r²SCAN+rVV10 gives H2 adsorbed on bare tetragonal W2N(001), of the β-Mo2N type (1.46 nm² cell) (remark: the adsorbed molecule has a nearly broken bond; the slab has a lower form) a shortest distance from the molecule's H to the surface's W of 1.84 Å, an elongation of the molecule's most stretched H-H bond on adsorption of 24 % and a net Bader charge of the adsorbed molecule of -0.23 e.
CCSD(T)//ωB97X-D3(BJ) gives the gas-phase dissociative ionization e⁻ + RhMeF2 → RhF2⁺ + CH3 + 2 e⁻ (remark: not checked against measurements) a thermochemical threshold energy at 0 K of 12.72 eV.
B2GP-PLYP-D3(BJ)//ωB97X-D3(BJ) predicts that the gas-phase ion-pair formation e⁻ + TaCl(NMe2) → TaCl⁺ + NMe2⁻ + e⁻ (remark: not checked against measurements; a ground state's spin is unsure) has a thermochemical threshold energy at 0 K of 11.36 eV.
ωB97M-V without VV10//ωB97X-D3(BJ) gives gaseous [AlH3]2 (name: aluminium trihydride dimer) (remark: not checked against measurements) a mean static electronic polarizability of 9.15 Å³.
r²SCAN molecular dynamics gives the recoil ejection of SiCl from the surface of Cl-modified (100) Si (2×1 reconstruction, starting termination of one H per dimer atom, 5.1 Cl-for-H substitutions per nm²) (kick along the outward normal to the group SiCl as a whole, which has 3 Si-Si bonds to the surface and whose Si lies 1.93 Å below the highest atom, 1.18 nm² cell at 0 K, one trajectory after a recoil of 9.554 eV) a greatest force pulling the SiCl back of 4.81 eV/Å, a rise of the SiCl at the greatest force of 1.17 Å, an angle of its flight from the normal (as the SiCl comes clear) of 41 degrees, a kinetic energy of its lateral motion (as the SiCl comes clear) of 0.29 eV, a kinetic energy of its rotation and vibration (as the SiCl comes clear) of 0.69 eV and a kinetic energy of the slab (as the SiCl comes clear) of 1.18 eV.
r²SCAN+rVV10 predicts that dimerized Si0.5Ge0.5(100) (2×1) with one H at each end of every dimer, after O adsorption at an areal density of 13.1 atoms per nm² (1.23 nm² cell) (remark: a rebuilt layer, which a real surface needn't reach; from a provisional projection; one random arrangement of the alloy) has a mean ICOHP of the intact back bonds to Ge, Si before the modification (surface Si bonded to 1 O of the added atoms) of -5.43 eV and a mean ICOHP of the intact back bonds to Ge, Si after the modification (surface Si bonded to 1 O of the added atoms) of -5.65 eV.
rev-vdW-DF2//r²SCAN+rVV10 predicts that the etch step *RhF3 + *F → RhF4(g) (the Rh is an adatom, and takes F from the terrace) on F-covered Rh(111) (4.0 F atoms per nm² on the terrace) (0.99 nm² cell) (remark: not checked against measurements; its electronic state is in doubt; r2SCAN+rVV10's magnetism here may be an artefact) has a reaction energy (to the adsorbed products, before desorption) of -0.15 eV and a reaction energy (to the adsorbed product in its lowest form found) of -0.28 eV.
PBE0-D3(BJ)/SMD//B3LYP-D4 predicts that B–O bond cleavage in BF2-OSi(OH)3 (a borosilicate glass cluster model) by HF in aqueous solution (3 further explicit waters, etchant at 1 mol/L, associative path) (remark: this method missed its lab check; rough, as its top isn't a saddle) has a Gibbs energy barrier at 25 °C (largest rise from the reactants or any minimum reached first) of 89.6 kJ/mol and a log10 of the Eyring rate per bond in s⁻¹ (25 °C, 1 mol/L of etchant) of -2.9.
PBE0-D3(BJ)/SMD//B3LYP-D4 predicts that H2O2-induced Si–C bond oxidation in aqueous medium for a cluster mimicking low-k SiOC:H (Si(OH)3-CH3) (3 further explicit waters, etchant at 1 mol/L, multistep oxidation) (remark: this method missed its lab check) has a Gibbs energy barrier at 25 °C (largest rise from the reactants or any minimum reached first) of 159.3 kJ/mol and a log10 of the Eyring rate per bond in s⁻¹ (25 °C, 1 mol/L of etchant) of -15.1.
r²SCAN+rVV10 gives a freestanding (110)-oriented monoclinic ZrO2 (P21/c) thin film with a thickness of 8 cation layers (at +1.5% biaxial strain, bare) (remark: the same calculation in HSE06 missed its lab check; the k-mesh can miss a band edge) an ionisation energy (from the bulk band edge, mean of both faces) of 6.06 eV.
optB88-vdW//r²SCAN+rVV10 gives the reaction O-H* + Mo(MeCp)(CO)2(NO) → O-Mo(CO)2(NO)* + MeCpH (Mo(MeCp)(CO)2(NO) = dicarbonyl(methylcyclopentadienyl)(nitrosyl)molybdenum) on β-Si3N4(0001) surface terminated with 6.0 OH nm⁻² and 6.0 NH nm⁻² (1.50 nm² cell) (remark: not checked against measurements; the slab has a lower form) a reaction energy (from the separated reactants to the separated products) of 0.79 eV.
detailed balance with unit sticking on r²SCAN+rVV10//rev-vdW-DF2 predicts that (CH3)2NNH2 adsorbed on N/Ti-terminated TiN(100) (remark: the same calculation in rev-vdW-DF2 missed its lab check on binding energies) has a log10 of the desorption rate constant in s⁻¹ (200 °C) of 4.9, a log10 of the desorption rate constant in s⁻¹ (300 °C) of 7.1 and a log10 of the desorption rate constant in s⁻¹ (400 °C) of 8.6.